Computed values

1. In3GaN4 (Pm), Si substituting for N (site 4 of 4), 6.25% Si: DFT-LDA (remark: doubtful: the moment doesn't fit the electron count, so bands are partly filled on this k-mesh) net spin moment of the cell 0.710 μB, largest spin moment on one atom 0.108 μB
2. SnSi5N8 (Pm), Se substituting for N (site 6 of 8), 1 in 16: vdW-DF net spin moment of the cell 1 μB, largest spin moment on one atom 0.352 μB
3. Ti3N2O3 (Cm), Nb replacing Ti (site 5 of 6), 16.7% Nb: HSE06 hybrid DFT (remark: doubtful) net spin moment of the cell 0.499 μB, largest spin moment on one atom 0.204 μB
4. LaFe4Sb12 (Im-3), Ru substituting for Fe, 25% Ru: MS2 net spin moment of the cell 0.987 μB, largest spin moment on one atom 0.531 μB
5. Mg2AsI (P3m1), neutral vacant I site, 36-atom cell: GGA-PBEsol (remark: doubtful: the moment doesn't fit the electron count, so bands are partly filled on this k-mesh) net spin moment of the cell 0.749 μB, largest spin moment on one atom 0.046 μB
6. zinc blende yttrium nitride, neutral native N interstitial, 32-atom cell: rSCAN net spin moment of the cell 1 μB, largest spin moment on one atom 0.264 μB
7. Ti3SrBa2O9 (P4mm), neutral vacant Ba site (site 2 of 2), 30-atom cell: AM05 (remark: doubtful: the moment doesn't fit the electron count, so bands are partly filled on this k-mesh) net spin moment of the cell 1.422 μB, largest spin moment on one atom 0.123 μB
8. GaInTe2 (P-6m2), P replacing Te (next to 3 Ga), 1 in 16: PBE+D3 (remark: doubtful) net spin moment of the cell 0.000 μB, largest spin moment on one atom 0.000 μB
9. SnK2GeSb2 (P3m1), In replacing Sn (site 1 of 2), 1 in 8: DFT-LDA (remark: doubtful) net spin moment of the cell 0.000 μB, largest spin moment on one atom 0.000 μB
10. Mg4AsBr3Cl2 (P31m), Te replacing Br, 1 in 9: r2SCAN meta-GGA net spin moment of the cell 0.998 μB, largest spin moment on one atom 0.480 μB
11. 3R delafossite YCuO2, Cd replacing Cu, 25% Cd: GGA-PBE net spin moment of the cell 0.997 μB, largest spin moment on one atom 0.155 μB
12. ZnMgSe2 (P3m1), In replacing Zn, 1 in 9: GGA-PBE (remark: doubtful) net spin moment of the cell 0.500 μB, largest spin moment on one atom 0.098 μB